{"formula": "AgBiS2", "sg": "R-3m", "case": "neutral Bi-on-Ag antisite, 28-atom cell, from the pure elements", "xc": "PET-OMat-S (machine-learned potential)", "defect formation energy [eV]": 0.74}
{"formula": "trigonal ordered NbS1.5Se0.5", "sg": "#156", "case": "neutral vacant Nb site (next to 3 S and 3 Se), 24-atom cell, chemical potentials of the pure elements", "xc": "PET-OMat-S (machine-learned potential)", "remark": "doubtful: it includes the strain energy of another functional's geometry", "defect formation energy [eV]": 4.38}
{"formula": "tetragonal CoNiSi4", "sg": "#123", "case": "neutral antisite Co on the Ni sublattice, 24-atom cell, chemical potentials of the pure elements", "xc": "vdW-DF", "remark": "doubtful: it includes the strain energy of another functional's geometry", "defect formation energy [eV]": -0.32}
{"formula": "monoclinic As2Ga6PSb3", "sg": "#6", "case": "neutral vacant Ga site (site 2 of 6), 24-atom cell, chemical potentials of the pure elements", "xc": "PET-OMat-S (machine-learned potential)", "defect formation energy [eV]": 1.98}
{"formula": "tetragonal Cu2Te2Tl", "sg": "#139", "case": "neutral antisite Cu on the Tl sublattice, 25-atom cell, chemical potentials of the pure elements", "xc": "SevenNet-0 (machine-learned potential)", "defect formation energy [eV]": 1.32}
{"formula": "cubic AlIr3", "sg": "#221", "case": "neutral antisite Al on the Ir sublattice, supercell size: 32 atoms, chemical potential limit: Ir-rich", "xc": "TPSS", "remark": "doubtful: it includes the strain energy of another functional's geometry", "defect formation energy [eV]": 0.37}
{"formula": "trigonal C3Nb2Ta", "sg": "#164", "case": "neutral antisite Nb on the Ta sublattice, 24-atom cell, chemical potentials of the pure elements", "xc": "GGA-PBE", "defect formation energy [eV]": 0.05}
{"formula": "monoclinic ordered Ge0.1875Si0.8125", "sg": "#8", "case": "neutral vacant Ge site (next to 3 Ge and 1 Si), supercell size: 32 atoms, chemical potential limit: Ge-rich", "xc": "PET-MAD-S 1.6 (machine-learned potential)", "defect formation energy [eV]": 3.12}
{"formula": "trigonal AlGa2P3", "sg": "#156", "case": "neutral antisite P on the Al sublattice (site 2 of 2), 36-atom cell, chemical potentials of the pure elements", "xc": "rSCAN", "remark": "doubtful: it includes the strain energy of another functional's geometry", "defect formation energy [eV]": 3.50}
{"formula": "trigonal CMo3N3Nb", "sg": "#156", "case": "neutral antisite Nb on the Mo sublattice (site 1 of 3), 32-atom cell, chemical potentials of the pure elements", "xc": "DFT-LDA", "remark": "doubtful: it includes the strain energy of another functional's geometry", "defect formation energy [eV]": -1.64}
{"formula": "triclinic C3Si5", "sg": "#1", "case": "neutral antisite C on the Si sublattice (next to 3 C), supercell size: 32 atoms, chemical potential limit: C-rich", "xc": "DFT-LDA", "remark": "doubtful: it includes the strain energy of another functional's geometry", "defect formation energy [eV]": 2.88}
{"formula": "IrCu2Al3", "sg": "Cmmm", "case": "neutral Cu-on-Al antisite (8-fold site), 24-atom cell, from the pure elements", "xc": "GGA-PBEsol", "defect formation energy [eV]": 0.74}
{"formula": "trigonal H6MgSr2", "sg": "#164", "case": "neutral interstitial Li, 27-atom cell, chemical potentials of the pure elements", "xc": "PBE+D3(BJ)", "remark": "doubtful: it includes the strain energy of another functional's geometry", "defect formation energy [eV]": 0.74}
{"formula": "rhombohedral BiLi2O6Sb", "sg": "#146", "case": "neutral antisite Li on the Bi sublattice, 40-atom cell, chemical potentials of the pure elements", "xc": "GGA-PBEsol", "defect formation energy [eV]": 5.27}
{"formula": "rhombohedral ordered Sn0.125Ge0.25Si0.625", "sg": "#160", "case": "neutral antisite Sn on the Si sublattice (site 1 of 5), 32-atom cell, chemical potentials of the pure elements", "xc": "WC", "remark": "doubtful: it includes the strain energy of another functional's geometry", "defect formation energy [eV]": 0.25}
{"formula": "Sc2In2GaN5", "sg": "R3m", "case": "neutral Ga-on-In antisite (site 2 of 2), 30-atom cell, from the pure elements", "xc": "optB88-vdW", "remark": "doubtful: it includes the strain energy of another functional's geometry", "defect formation energy [eV]": -0.70}
{"formula": "cubic lithium", "sg": "#225", "case": "neutral interstitial C, 36-atom cell, chemical potentials of the pure elements", "xc": "GGA-PBEsol", "defect formation energy [eV]": 1.86}
{"formula": "triclinic ordered SnS1.25Se0.75", "sg": "#1", "case": "neutral vacant S site (site 5 of 5), 24-atom cell, chemical potentials of the pure elements", "xc": "r2SCAN+rVV10", "remark": "doubtful: it includes the strain energy of another functional's geometry", "defect formation energy [eV]": 1.95}
{"formula": "trigonal ordered WS0.5Se1.5", "sg": "#156", "case": "neutral antisite W on the Se sublattice (site 3 of 3), 24-atom cell, chemical potentials of the pure elements", "xc": "rev-vdW-DF2", "defect formation energy [eV]": 5.85}
{"formula": "Ga2AlAs3", "sg": "Imm2", "case": "neutral Ga interstitial, 30-atom cell, from the pure elements", "xc": "GGA-PBE", "remark": "doubtful", "defect formation energy [eV]": 2.51}
{"formula": "AgCuAl", "sg": "P3m1", "case": "neutral Ag-on-Cu antisite, 27-atom cell, from the pure elements", "xc": "PBE+D3(BJ)", "remark": "doubtful: it includes the strain energy of another functional's geometry", "defect formation energy [eV]": 0.05}
{"formula": "rhombohedral LiS3Sb", "sg": "#161", "case": "neutral vacant S site, 30-atom cell, chemical potentials of the pure elements", "xc": "GGA-PBEsol", "defect formation energy [eV]": 0.02}
{"formula": "orthorhombic manganese telluride", "sg": "#36", "case": "neutral interstitial N, supercell size: 32 atoms, chemical potential limit: Mn-rich", "xc": "GGA-PBEsol", "defect formation energy [eV]": 0.01}
{"formula": "NbP", "sg": "I41md", "case": "neutral Nb interstitial, 36-atom cell, P-rich", "xc": "GGA-PBEsol", "remark": "doubtful", "defect formation energy [eV]": 7.19}
{"formula": "cubic boron arsenide", "case": "neutral antisite B on the As sublattice, supercell size: 32 atoms, chemical potential limit: As-rich", "xc": "MACE-MPA-0 (machine-learned potential)", "defect formation energy [eV]": 1.67}
{"formula": "trigonal As2K2S6Sn", "sg": "#147", "case": "neutral vacant K site, 33-atom cell, chemical potentials of the pure elements", "xc": "PET-OMat-S (machine-learned potential)", "defect formation energy [eV]": 2.83}
{"formula": "MnP-type palladium monosilicide", "sg": "#62", "case": "neutral antisite Si on the Pd sublattice, supercell size: 32 atoms, chemical potential limit: Si-rich", "xc": "r2SCAN meta-GGA", "defect formation energy [eV]": 2.01}
{"formula": "monoclinic BiSSb3Te5", "sg": "#8", "case": "neutral vacant Te site (site 3 of 5), 30-atom cell, chemical potentials of the pure elements", "xc": "PBE+D3", "remark": "doubtful: it includes the strain energy of another functional's geometry", "defect formation energy [eV]": 1.17}
{"formula": "tetragonal GeO8Zr3", "sg": "#121", "case": "neutral antisite Ge on the Zr sublattice (8-fold site), 24-atom cell, chemical potentials of the pure elements", "xc": "r2SCAN meta-GGA", "defect formation energy [eV]": 8.93}
{"formula": "orthorhombic ordered Hf0.25Ti0.75O2", "sg": "#21", "case": "neutral Ti self-interstitial, 36-atom cell, chemical potentials of the pure elements", "xc": "PET-OMat-S+D3(BJ) (machine-learned potential)", "defect formation energy [eV]": -0.69}
{"formula": "monoclinic Al5Ni2", "sg": "#12", "case": "neutral vacant Al site (next to 8 Al and 5 Ni), supercell size: 28 atoms, chemical potential limit: Ni-rich", "xc": "PET-OMat-S (machine-learned potential)", "defect formation energy [eV]": 0.41}
{"formula": "tetragonal Ag6AuPd", "sg": "#123", "case": "neutral antisite Au on the Pd sublattice, 32-atom cell, chemical potentials of the pure elements", "xc": "r2SCAN meta-GGA", "defect formation energy [eV]": 0.09}